- HfZrO4 (hafnium zirconate) (space group Pc), La substituting for Hf adjacent to an O vacancy (La_Hf–V_O), polar orthorhombic phase, Hf and Zr in alternate (001) planes, charge -2, spin 1/2, on the O site with 2 Hf and 1 Zr at a mean 2.11 Å, about C1 symmetry, nucleus: O with 2 Hf at 2.12 to 2.23 Å and 2 Zr at 2.17 to 2.19 Å, 2.19 Å from the atom with the most spin: DD-PBE0 on HSE06 geometries ¹⁷O hyperfine coupling (Axx + Ayy + Azz)/3 -5.51 MHz, ¹⁷O anisotropic HFCC A_aniso (A∥ = A_iso + 2A_aniso) -4.44 MHz, eQV_zz/h at the ¹⁷O nucleus 1.01 MHz, spin-up minus spin-down electron count in the atom's Voronoi cell 0.057 electrons